Calculations on Cd2OS (space group #8) with DFT-r2SCAN yield a bulk modulus B of 68 GPa.

With DFT-r2SCAN, we obtain for CaRhTeO6 (space group P312) a bulk modulus B of 112 GPa.

With r²SCAN+U, we obtain for Cr(PO4)F (space group #15) a bulk modulus B of 83 GPa.

With DFT-r2SCAN, we obtain for Sc5Cu4Ag (space group #123) a bulk modulus B of 95 GPa.

With DFT-r2SCAN, we obtain for Ba2Ga7Sn (space group P-4m2) a bulk modulus B of 52 GPa.

With DFT-r2SCAN, we obtain for Cu4Zn8Sn (space group #139) a bulk modulus B of 102 GPa.

Calculations on SrPtSb (space group #187) with r²SCAN+rVV10 yield a bulk modulus B of 70 GPa.

With DFT-r2SCAN, we obtain for V2W3Mo4 (space group #164) a bulk modulus B of 273 GPa.

With DFT-r2SCAN, we obtain for Y3Ru2Ga (space group #123) a bulk modulus B of 97 GPa.

With DFT-r2SCAN, we obtain for MgFeRuP2 (space group #119) a bulk modulus B of 145 GPa.

Calculations on Mg14TiZn (space group #187) with DFT-r2SCAN yield a bulk modulus B of 44 GPa.

Calculations on La8Bi3Te4Se (space group #166) with r²SCAN+rVV10 yield a bulk modulus B of 59 GPa.

Calculations on Ba5In5O12 (space group #2) with DFT-r2SCAN yield a bulk modulus B of 100 GPa.

With r²SCAN+rVV10, we obtain for MgCdSeS (space group #156) a bulk modulus B of 56 GPa.

With r²SCAN+rVV10, we obtain for ZnSb2 (space group #14) a bulk modulus B of 47 GPa.

Calculations on FeNi5Al2 (space group #55) with DFT-r2SCAN yield a bulk modulus B of 194 GPa.